Q: What does RPA+rSE@PBEsol//r2SCAN+rVV10 give for SiH4 adsorbed on Ge(100)-(2×1), with one OH and one H on each dimer, and every OH on the same side of the row (coverage 0.78 per nm², intact) (remark: not checked against measurements)?
A: The ΔE_ads (negative means binding) is -0.34 eV.

Task: estimate the HSE06-D3//r2SCAN+rVV10 result for SiBr4 adsorbed on hydroxylated anatase TiO2(001), with 4.7 terminal OH per nm² (coverage 0.78 per nm², intact) (remark: not checked against measurements; the real surface's reconstruction is left out).
Answer: ΔE_ads (negative means binding) -0.82 eV

Task: estimate the ωB97M-V//r2SCAN+rVV10 result for adsorbed OH on clean AlN(10-10) (molecular adsorbate, areal density 1.08 nm⁻²) (remark: not checked against measurements).
Answer: ΔE_ads (negative means binding) -3.39 eV

Q: What does r2SCAN+rVV10 give for AsH3 on the fully Si–OH terminated 4H-SiC(0001) surface (molecular adsorbate, areal density 1.02 nm⁻²) (remark: not checked against measurements; an idealized termination)?
A: The ΔE_ads (negative means binding) is -0.21 eV.

Q: What does rev-vdW-DF2//r2SCAN+rVV10 give for Ta(NtBu)(NEt2)3 adsorbed on amorphous Al2O3 with 7.2 F per nm² (molecular adsorbate, areal density 0.45 nm⁻²) (remark: not checked against measurements; one small patch, and a learned potential made the glass; the surface is metastable, as it has a lower form; a bond of the surface opens)?
A: The ΔE_ads (negative means binding) is -1.94 eV.

Task: estimate the rev-vdW-DF2//r2SCAN+rVV10 result for HCOOH adsorbed on silanol-terminated α-quartz SiO2(0001), 9.7 geminal Si–OH nm⁻² (molecular adsorbate, areal density 0.70 nm⁻²) (remark: the same calculation in r2SCAN+rVV10 missed its lab check).
Answer: ΔE_ads (negative means binding) -0.56 eV

Q: What does rev-vdW-DF2 give for H2S adsorbed on bare TiN(111), ending in Ti (coverage 1.08 per nm², intact) (remark: the same calculation in r2SCAN+rVV10 missed its lab check; at best metastable, as a reacted form is lower in r2SCAN+rVV10)?
A: The ΔE_ads (negative means binding) is -1.46 eV.

Task: estimate the r2SCAN+rVV10//rev-vdW-DF2 result for CH3 on CH2CHCH2/Mo(110) at a precoverage of 2.7 CH2CHCH2/nm² (in-plane cell area 1.12 nm²) (remark: the same calculation in rev-vdW-DF2 missed its lab check on clean surfaces).
Answer: binding energy to the surface (negative if bound) -2.39 eV and coverage-induced change in adsorption energy from the clean surface (positive if weaker) 0.26 eV

Task: estimate the rev-vdW-DF2 result for CH3C(CH2)NH2/CoSi2(111) (Si-terminated) (remark: this method missed its lab check).
Answer: binding energy to the surface (negative if bound) -1.17 eV and ΔE_form with CH4, NH3 and H2 gases as the energy reference 2.07 eV

Task: estimate the RPBE-D3//r2SCAN+rVV10 result for GeH4/β-Si3N4(0001) with 6.0 NH2 and 6.0 NH per nm² (molecular adsorbate, areal density 0.67 nm⁻²) (remark: not checked against measurements).
Answer: ΔE_ads (negative means binding) -0.23 eV

Task: estimate the ωB97M-V//r2SCAN+rVV10 result for AsH3 on amorphous InGaZnO4 with 6.9 OH/nm² (molecular adsorbate, areal density 0.86 nm⁻²) (remark: not checked against measurements; one small patch, and a learned potential made the glass; the surface is metastable, as it has a lower form).
Answer: ΔE_ads (negative means binding) -0.46 eV

Task: estimate the HSE06-D3//r2SCAN+rVV10 result for WCl5/h-BN (freestanding monolayer) (molecular adsorbate, areal density 0.74 nm⁻²) (remark: not checked against measurements).
Answer: ΔE_ads (negative means binding) -0.59 eV

Q: What does rev-vdW-DF2//r2SCAN+rVV10 give for MoO2Cl2/GaN(0001) with NH2 and NH3 on the top-layer Ga atoms in a 3:1 ratio (molecular adsorbate, areal density 0.95 nm⁻²) (remark: not checked against measurements; the slab has an unscreened polarization field)?
A: The ΔE_ads (negative means binding) is -0.47 eV.

Task: estimate the rev-vdW-DF2 result for RhCl(CO)2 adsorbed on Rh(111) precovered with 23.8 B per nm² (1.01 nm² cell) (remark: this method missed its lab check on clean surfaces; the surface itself rearranges; an adsorbed state may be short-lived; it may split as it lands; the layer has a lower arrangement that the search missed).
Answer: binding energy to the surface (negative if bound) -4.09 eV and coverage-induced change in adsorption energy from the clean surface (positive if weaker) -0.51 eV

Q: What does RPBE-D3//r2SCAN+rVV10 give for acetylacetone (enol) adsorbed on Si(100)-(2×1), with one F on each dimer atom (molecular adsorbate, areal density 0.85 nm⁻²) (remark: not checked against measurements)?
A: The ΔE_ads (negative means binding) is -0.46 eV.

Task: estimate the optB88-vdW//rev-vdW-DF2 result for CH3CH(CH3)OH* on Cu(111) (remark: the same calculation in rev-vdW-DF2 missed its lab check).
Answer: binding energy to the surface (negative if bound) -0.62 eV and ΔE_form with CH4, H2O and H2 gases as the energy reference 1.50 eV

Task: estimate the r2SCAN+rVV10 result for WOCl4 adsorbed on Si0.5Ge0.5(100)-(2×1), with one H on each dimer atom (coverage 0.82 per nm², intact) (remark: not checked against measurements; the gap nearly closes, so it's sensitive to the cell and method; one random arrangement of the alloy).
Answer: ΔE_ads (negative means binding) -0.71 eV

Q: What does r2SCAN+rVV10//rev-vdW-DF2 give for SiCl2 on the Sc/Si-terminated ScSi(010) surface (c < a < b setting) (remark: the same calculation in rev-vdW-DF2 missed its lab check)?
A: The binding energy to the surface (negative if bound) is -3.43 eV and the ΔE_form with HCl, SiH4 and H2 gases as the energy reference is -3.34 eV.

Q: What does r2SCAN+rVV10//rev-vdW-DF2 give for Ni(CO)4 adsorbed on Al/Ni-terminated NiAl(110) (remark: the same calculation in rev-vdW-DF2 missed its lab check)?
A: The binding energy to the surface (negative if bound) is -0.79 eV and the formation energy relative to Ni(s), CH4(g), H2O(g) and H2(g) is 8.53 eV.

Task: estimate the r2SCAN+rVV10//rev-vdW-DF2 result for NO/NbSi2(10-12) (Si-terminated) (remark: the same calculation in rev-vdW-DF2 missed its lab check; the surface itself rearranges; some starts fell apart, so it may be short-lived).
Answer: binding energy to the surface (negative if bound) -2.82 eV and ΔE_form with NH3, H2O and H2 gases as the energy reference 1.64 eV

Task: estimate the rev-vdW-DF2//r2SCAN+rVV10 result for adsorbed SiH4 on fluorinated bixbyite-phase Y2O3(111) with a bridging F density of 3.1 nm⁻² (molecular adsorbate, areal density 0.52 nm⁻²) (remark: not checked against measurements).
Answer: ΔE_ads (negative means binding) -0.41 eV

Q: What does rev-vdW-DF2 give for AlCl3 adsorbed on the Cl-precovered Al-terminated θ-CuAl2(001) surface (8.2 Cl atoms/nm²) (in-plane cell area 1.46 nm²) (remark: this method missed its lab check on clean surfaces; the surface itself rearranges; the layer rearranges into a higher form than its reference, and a lower one may exist; an adsorbed state may be short-lived)?
A: The binding energy to the surface (negative if bound) is -0.47 eV and the coverage-induced change in adsorption energy from the clean surface (positive if weaker) is 1.36 eV.

Q: What does RPBE//rev-vdW-DF2 give for Ti(C6H6)2 on Si-precovered (15.4 nm⁻²), Si-terminated C54-TiSi2(111) (in-plane cell area 1.82 nm²) (remark: the same calculation in rev-vdW-DF2 missed its lab check on clean surfaces; the surface itself rearranges; the layer is metastable)?
A: The binding energy to the surface (negative if bound) is -0.05 eV and the coverage-induced change in adsorption energy from the clean surface (positive if weaker) is -0.29 eV.

Task: estimate the r2SCAN+rVV10 result for MoO2Cl2 adsorbed on fluorinated monoclinic HfO2(001), with 7.6 bridging F per nm² (coverage 0.95 per nm², intact) (remark: not checked against measurements; partly dissociated, with a bond stretched by over 18%; one of several forms of this termination; the surface is metastable, as it has a lower form).
Answer: ΔE_ads (negative means binding) -2.22 eV

Q: What does optB88-vdW//rev-vdW-DF2 give for Ir(MeCp)(cod) adsorbed on Ir(111) (cod: 1,5-cyclooctadiene) (remark: the same calculation in rev-vdW-DF2 missed its lab check)?
A: The binding energy to the surface (negative if bound) is -1.37 eV and the ΔE_f (vs. Ir(s), CH4(g), H2(g)) is 13.41 eV.

Q: What does HSE06-D3//r2SCAN+rVV10 give for N2H4 on hydroxylated hexagonal La2O3(0001) at 10.0 OH nm⁻² (molecular adsorbate, areal density 0.83 nm⁻²) (remark: not checked against measurements; distant slab atoms move, so it may depend on the cell's size; one of several forms of this termination; the surface is metastable, as it has a lower form; a bond of the surface opens)?
A: The ΔE_ads (negative means binding) is -1.04 eV.

Q: What does r2SCAN+rVV10//rev-vdW-DF2 give for SiF4 on the Si/Ti-terminated (0001) surface of Ti5Si3 (remark: the same calculation in rev-vdW-DF2 missed its lab check; run without spin, with rev-vdW-DF2's change with spin added; the program warned about an electronic state)?
A: The binding energy to the surface (negative if bound) is -1.63 eV and the ΔE_form with HF, SiH4 and H2 gases as the energy reference is -7.17 eV.

Q: What does RPBE-D3//r2SCAN+rVV10 give for adsorbed HCl on a hydroxylated rutile SnO2(110) slab with 4.7 terminal OH and 4.7 bridging OH per square nanometre (molecular adsorbate, areal density 0.78 nm⁻²) (remark: not checked against measurements; depends on the slab's thickness; at best metastable, as a reacted form is lower in r2SCAN+rVV10)?
A: The ΔE_ads (negative means binding) is -0.41 eV.

Q: What does rev-vdW-DF2//r2SCAN+rVV10 give for butanal adsorbed on bare α-MoO3(010) (molecular adsorbate, areal density 0.77 nm⁻²)?
A: The ΔE_ads (negative means binding) is -0.38 eV.

Task: estimate the rev-vdW-DF2//r2SCAN+rVV10 result for Ru(EtCp)2 adsorbed on fluorinated wurtzite ZnO(10-10), with 11.9 F per nm² (coverage 0.50 per nm², intact) (remark: not checked against measurements; the surface is metastable, as it has a lower form; a bond of the surface opens).
Answer: ΔE_ads (negative means binding) -1.38 eV

Task: estimate the ωB97M-V//r2SCAN+rVV10 result for ZrCp(NMe2)3 adsorbed on bare InP(110) (molecular adsorbate, areal density 0.68 nm⁻²) (remark: the same calculation in r2SCAN+rVV10 missed its lab check).
Answer: ΔE_ads (negative means binding) -1.70 eV

Q: What does rev-vdW-DF2 give for SiCl3CH2CHCH2/NiSi2(111) (Si-terminated) (remark: this method missed its lab check)?
A: The binding energy to the surface (negative if bound) is -1.16 eV and the ΔE_form (ref. CH4(g), SiH4(g), HCl(g), H2(g)) is -0.73 eV.